the reaction RuO(acac)* → RuO* + acac* on Ru(10-15), acac: acetylacetonate by rev-vdW-DF2 (remark: this method missed its lab check) => transition-state energy relative to the adsorbed reactant 0.93 eV
elementary step C2* → 2C* on silicon-terminated CoSi$_{2}$(111) by rev-vdW-DF2 (remark: this method missed its lab check; the saddle has no imaginary mode on a rigid slab; the barrier may be too low, as DFT didn't follow the whole path) => transition-state energy relative to the adsorbed reactant 2.16 eV
the reaction CH3C(O)CHC(CH2)O* → CH3C(CH)O* + CH2CO* on Si-terminated MnP-type RhSi(011) (axes b < a < c) by RPBE//rev-vdW-DF2 => transition-state energy relative to the adsorbed reactant 1.23 eV
the reaction CHNC(CH3)NC* → CH3C(N)NC* + CH* on Ir(111) by r2SCAN+rVV10//rev-vdW-DF2 (remark: the same calculation in rev-vdW-DF2 missed its lab check) => transition-state energy relative to the adsorbed reactant 1.55 eV
reaction Rh(cod)(Cp)* → Rh(cod)* + (Cp)* on Rh(111), cod: 1,5-cyclooctadiene by RPBE//rev-vdW-DF2 (remark: the path may rise further; only an estimate, as no saddle converged; the reactant is unbound in this method, so this means little) => transition-state energy relative to the adsorbed reactant 0.60 eV
reaction Rh(CH3CH(CH2)CH3)Cl2* → Rh(CH3C(CH2)CH3)Cl2* + H* on Al/Rh-terminated RhAl(110) by r2SCAN+rVV10//rev-vdW-DF2 (remark: the same calculation in rev-vdW-DF2 missed its lab check; the saddle is mainly another motion than the bond's breaking; further bonds break past the saddle) => transition-state energy relative to the adsorbed reactant 0.25 eV
C5H7O2* (acac) → CH$_{3}$CCHC(CH$_{3}$)O* + O* on mixed Al/Co-terminated CoAl(110), acac: acetylacetonate by optB88-vdW//rev-vdW-DF2 (remark: the same calculation in rev-vdW-DF2 missed its lab check) => transition-state energy relative to the adsorbed reactant 0.45 eV
the reaction MoO2(acac)2* → MoO(acac)2* + O* on Mo(110) precovered with 9.1 H per nm², 1.75 nm² cell, acac: acetylacetonate by optB88-vdW//rev-vdW-DF2 (remark: the same calculation in rev-vdW-DF2 missed its lab check on clean surfaces' barriers; the barrier may be too high, as the path starts above the reactants' lowest state; only an estimate, as no saddle converged) => transition-state energy relative to the adsorbed reactant 0.65 eV, transition-state energy relative to the gas-phase reactant -4.94 eV
SiH$_{3}$SiH$_{2}$* dissociation into SiH$_{3}$* and SiH$_{2}$* on the Ni/Si-terminated NiSi(111) surface by rev-vdW-DF2 (remark: this method missed its lab check; the saddle has no imaginary mode on a rigid slab; an earlier saddle may be higher) => transition-state energy relative to the adsorbed reactant 0.11 eV
the reaction AlH3* → AlH2* + H* on Al-terminated Al3Ta(110) by r2SCAN+rVV10//rev-vdW-DF2 (remark: the same calculation in rev-vdW-DF2 missed its lab check; the top lies below the separated reactants or products) => transition-state energy relative to the adsorbed reactant 0.62 eV, transition-state energy relative to the gas-phase reactant -1.81 eV
the reaction SiHCl3* → SiCl3* + H* on Ru/Si-terminated CsCl-type RuSi(110) by optB88-vdW//rev-vdW-DF2 (remark: the same calculation in rev-vdW-DF2 missed its lab check; the path may rise further; it probably has a faster way to split; only an estimate, as no saddle converged) => transition-state energy relative to the adsorbed reactant 0.00 eV, transition-state energy relative to the gas-phase reactant -0.43 eV
IrCl(ads) → Ir(ads) + Cl(ads) on mixed Al/Ir-terminated IrAl(110) by optB88-vdW//rev-vdW-DF2 (remark: the same calculation in rev-vdW-DF2 missed its lab check) => transition-state energy relative to the adsorbed reactant 0.64 eV
reaction Al(dmap)* → Al* + dmap* on Al-terminated θ-CuAl2(001), dmap: 1-dimethylamino-2-propoxide by RPBE//rev-vdW-DF2 (remark: DFT didn't follow the whole path) => transition-state energy relative to the adsorbed reactant 1.12 eV
reaction Ti(cyclo[CCHCHCHCH])(CH3)2(Cp)* → Ti(CH3)2(Cp)* + cyclo[CCHCHCHCH]* on Si-terminated C54-TiSi2(111) by rev-vdW-DF2 (remark: this method missed its lab check; the path may rise further; only an estimate, as no saddle converged) => transition-state energy relative to the adsorbed reactant 0.90 eV
Al(C$_{2}$H$_{5}$)F$_{2}$* → Al(C$_{2}$H$_{5}$)F* + F* on Al/Ni-terminated NiAl(110) by r2SCAN+rVV10//rev-vdW-DF2 (remark: the same calculation in rev-vdW-DF2 missed its lab check) => transition-state energy relative to the adsorbed reactant 0.83 eV, transition-state energy relative to the gas-phase reactant -1.30 eV
*SiHF → *SiF + *H on TaSi$_{2}$(10-12) (Si-terminated) by RPBE//rev-vdW-DF2 (remark: the surface itself rearranges) => transition-state energy relative to the adsorbed reactant 0.06 eV
Ti(HBr)(NH$_{2}$)Br$_{3}$* dissociation into Ti(NH$_{2}$)Br$_{3}$* and HBr* on the N/Ti-terminated TiN(100) surface by optB88-vdW//rev-vdW-DF2 (remark: the same calculation in rev-vdW-DF2 missed its lab check; a bond is so stretched that an adsorbate may be little more than its pieces; freeing the products takes more than this barrier; only an estimate, as no saddle converged; a reactant or product has no intact minimum) => transition-state energy relative to the adsorbed reactant 0.05 eV
reaction CH3C* → CH3* + C* on Si-terminated ZrSi2(021) (axes c < a < b) by rev-vdW-DF2 (remark: this method missed its lab check) => transition-state energy relative to the adsorbed reactant 1.54 eV
the reaction CH2OH* → HCHO* + H* on Al-terminated γ-TiAl(110) by rev-vdW-DF2 (remark: this method missed its lab check) => transition-state energy relative to the adsorbed reactant 0.51 eV
reaction Hf(N(CH3)2)2(NH)* → Hf(N(CH3)2)(NH)* + N(CH3)2* on Hf/N-terminated HfN(100) by RPBE//rev-vdW-DF2 (remark: the program warned about an electronic state) => transition-state energy relative to the adsorbed reactant 1.46 eV
*CH$_{3}$NCCH$_{2}$ → *CH$_{3}$NCCH + *H on RuAl(100) (Al-terminated) by optB88-vdW//rev-vdW-DF2 (remark: the same calculation in rev-vdW-DF2 missed its lab check) => transition-state energy relative to the adsorbed reactant 1.66 eV, transition-state energy relative to the gas-phase reactant -0.91 eV
decomposition of surface-bound CH$_{3}$CH to surface-bound CH$_{3}$C and hydrogen adatom on Ni(111) by r2SCAN+rVV10//rev-vdW-DF2 (remark: the same calculation in rev-vdW-DF2 missed its lab check) => transition-state energy relative to the adsorbed reactant 0.22 eV
dissociation of adsorbed cyclo[CH(SiCl$_{3}$)CHCHCHCH] into adsorbed Cp and SiCl$_{3}$ on the Si-terminated (10-11) surface of hexagonal MoSi$_{2}$ by optB88-vdW//rev-vdW-DF2 (remark: the same calculation in rev-vdW-DF2 missed its lab check) => transition-state energy relative to the adsorbed reactant 1.82 eV, transition-state energy relative to the gas-phase reactant 0.38 eV
the reaction CHCHC* → CHC* + CH* on Si-terminated PtSi(011) (axes b < a < c) by r2SCAN+rVV10//rev-vdW-DF2 (remark: the same calculation in rev-vdW-DF2 missed its lab check) => transition-state energy relative to the adsorbed reactant 1.98 eV